Within HSE06 on r2SCAN geometries, an O atom (bonded to 2 In and 1 Zn; 2.88 Å from the defect) at an O vacancy (charge 0; the missing O was bonded to 2 In, 1 Ga and 1 Zn; nearest metals Ga at 1.6 Å, Zn at 1.7 Å, In at 2.5 Å, In at 3.2 Å and Ga at 3.8 Å) in low-density a-InGaZnO₄ model with ρ = 5.24 g·cm⁻³ (remark: such values missed their lab check; a learned potential made the glass; the sign means little, as η is near 1) is found to have a nuclear quadrupole coupling constant C_Q of ¹⁷O of 4.70 MHz.
Within HSE06 on r2SCAN geometries, an O atom (bonded to 4 In; 3.29 Å from the defect) at interstitial H (charge -1; as a hydroxyl; nearest metals Ga at 2.3 Å, In at 2.4 Å, In at 2.6 Å, Zn at 2.7 Å and In at 2.9 Å) in amorphous In-Ga-Zn-O (In:Ga:Zn = 2:1:2) (remark: such values missed their lab check; a learned potential made the glass; metals trap two of the electrons, and in HSE06 such forms are almost never as stable as charge +1) is found to have a nuclear quadrupole coupling constant C_Q of ¹⁷O of -1.51 MHz.
An O atom (bonded to 1 In and 3 Zn; 2.84 Å from the defect) at an O vacancy holding two H (charge +2; as one H on metal and a hydroxyl; the missing O was bonded to 2 In and 2 Zn; nearest metals In at 2.0 Å, Zn at 2.1 Å, In at 2.7 Å, Zn at 3.3 Å and Zn at 3.4 Å) in amorphous ternary oxide containing indium and zinc in a mole ratio of 2 to 1 was studied in LAK on r2SCAN geometries (remark: such values missed their lab check; a learned potential made the glass), where its nuclear quadrupole coupling constant C_Q of ¹⁷O equals -2.24 MHz.
Within r2SCAN with semicore states, an O atom (bonded to 2 In and 1 Zn at 1.93 to 2.22 Å) in amorphous In-Ga-Zn oxide (In:Ga:Zn = 1:2:1) (defect-free, quenched sample 4) (remark: such values missed their lab check; a learned potential made the glass) is found to have a nuclear quadrupole coupling constant C_Q of ¹⁷O of 2.75 MHz.
Within HSE06 on r2SCAN geometries, an O atom (bonded to 2 In and 2 Zn; 3.41 Å from the defect) at interstitial H (charge +1; as a hydroxyl; nearest metals Zn at 2.5 Å, In at 2.5 Å, In at 2.7 Å, In at 2.7 Å and In at 2.8 Å) in amorphous ternary oxide containing indium and zinc in a mole ratio of 1 to 2 (remark: such values missed their lab check; a learned potential made the glass) is found to have a nuclear quadrupole coupling constant C_Q of ¹⁷O of -1.93 MHz.
Within LAK on r2SCAN geometries, an O atom (bonded to 1 In, 1 Ga and 1 Zn; 3.14 Å from the defect) at interstitial H (charge +1; as a hydroxyl; nearest metals Ga at 2.4 Å, In at 2.7 Å, In at 2.7 Å, Ga at 3.0 Å and Zn at 3.3 Å) in amorphous In-Ga-Zn-O (In:Ga:Zn = 1:3:2) (remark: such values missed their lab check; a learned potential made the glass) is found to have a nuclear quadrupole coupling constant C_Q of ¹⁷O of 5.78 MHz.
An O atom (bonded to 2 In, 1 Ga and 1 Zn at 1.84 to 2.35 Å) in amorphous In-Ga-Zn-O (In:Ga:Zn = 2:2:1) (defect-free, quenched sample 4) was studied in r²SCAN (remark: such values missed their lab check; a learned potential made the glass), where its nuclear quadrupole coupling constant C_Q of ¹⁷O equals -1.45 MHz and its quadrupolar asymmetry equals 0.84.
An O atom (bonded to 2 In and 1 Ga at 1.80 to 2.17 Å) in amorphous In-Ga-Zn-O (In:Ga:Zn = 3:2:1) (defect-free, quenched sample 1) was studied in LAK on r2SCAN geometries (remark: such values missed their lab check; a learned potential made the glass), where its nuclear quadrupole coupling constant C_Q of ¹⁷O equals 5.23 MHz.
Within HSE06 on r2SCAN geometries, an O atom (bonded to 4 In; 3.75 Å from the defect) at interstitial H (charge +1; as a hydroxyl; nearest metals In at 2.5 Å, Ga at 2.6 Å, In at 2.7 Å, In at 2.7 Å and In at 2.8 Å) in amorphous In-Ga-Zn-O (In:Ga:Zn = 3:1:1) (remark: such values missed their lab check; a learned potential made the glass) is found to have a nuclear quadrupole coupling constant C_Q of ¹⁷O of -1.98 MHz.
Within LAK on r2SCAN geometries, an O atom (bonded to 2 In at 2.00 to 2.04 Å) in amorphous ternary oxide containing indium and gallium in a mole ratio of 1 to 1 (defect-free, quenched sample 4) (remark: such values missed their lab check; a learned potential made the glass) is found to have a nuclear quadrupole coupling constant C_Q of ¹⁷O of 5.26 MHz.
An O atom (of a hydroxyl; neighbours In at 2.25 Å (which has 5 O), In at 2.31 Å (5 O), In at 2.50 Å (5 O); H at 0.973 Å; 0.97 Å from the defect) at interstitial H (charge -1; as a hydroxyl; nearest metals In at 2.6 Å, Zn at 2.6 Å, In at 2.6 Å, Zn at 2.7 Å and In at 2.9 Å) in amorphous ternary oxide containing indium and zinc in a mole ratio of 1 to 1 was studied in r²SCAN (remark: such values missed their lab check; a learned potential made the glass; it may ionize in a larger cell; metals trap two of the electrons, and in HSE06 such forms are almost never as stable as charge +1), where its nuclear quadrupole coupling constant C_Q of ¹⁷O equals -6.24 MHz and its quadrupolar asymmetry equals 0.46.
An O atom (bonded to 1 In and 2 Ga; 3.80 Å from the defect) at an O vacancy holding one H (charge -1; as H on metal; the missing O was bonded to 3 Ga; nearest metals Ga at 2.1 Å, Ga at 2.2 Å, Ga at 2.3 Å, Ga at 3.1 Å and Ga at 3.7 Å) in amorphous ternary oxide containing indium and gallium in a mole ratio of 1 to 5 was studied in r²SCAN (remark: such values missed their lab check; a learned potential made the glass; metals trap two of the electrons, and in HSE06 such forms are almost never as stable as charge +1; includes a lasting rearrangement of the glass), where its nuclear quadrupole coupling constant C_Q of ¹⁷O equals 3.71 MHz and its quadrupolar asymmetry equals 0.65.
An O atom (bonded to 4 In; 3.11 Å from the defect) at an O vacancy holding one H (charge +1; as H on metal; the missing O was bonded to 4 In; nearest metals In at 2.0 Å, In at 2.3 Å, In at 2.6 Å, In at 2.7 Å and Ga at 3.4 Å) in amorphous In-Ga-Zn-O (In:Ga:Zn = 10:1:1) was studied in r²SCAN (remark: such values missed their lab check; a learned potential made the glass), where its nuclear quadrupole coupling constant C_Q of ¹⁷O equals 3.41 MHz and its quadrupolar asymmetry equals 0.85.
An O atom (bonded to 1 Ga and 2 Zn at 1.86 to 1.98 Å) in amorphous In-Ga-Zn-O (In:Ga:Zn = 1:1:4) (defect-free, quenched sample 1) was studied in r²SCAN (remark: such values missed their lab check; a learned potential made the glass), where its nuclear quadrupole coupling constant C_Q of ¹⁷O equals 5.22 MHz and its quadrupolar asymmetry equals 0.50.
An O atom (bonded to 1 In and 3 Ga at 1.90 to 2.36 Å) in amorphous In-Ga-Zn-O (In:Ga:Zn = 4:2:3) (defect-free, quenched sample 3) was studied in r²SCAN (remark: such values missed their lab check; a learned potential made the glass), where its nuclear quadrupole coupling constant C_Q of ¹⁷O equals -2.39 MHz and its quadrupolar asymmetry equals 0.50.
An O atom (bonded to 2 In and 2 Zn; 3.01 Å from the defect) at an O vacancy (charge +2; the missing O was bonded to 2 In and 2 Zn; nearest metals Zn at 1.7 Å, In at 2.6 Å, Ga at 3.0 Å, Zn at 3.1 Å and Zn at 3.2 Å) in amorphous In-Ga-Zn-O (In:Ga:Zn = 1:1:2) was studied in LAK on r2SCAN geometries (remark: such values missed their lab check; a learned potential made the glass; includes a lasting rearrangement of the glass), where its nuclear quadrupole coupling constant C_Q of ¹⁷O equals -1.67 MHz.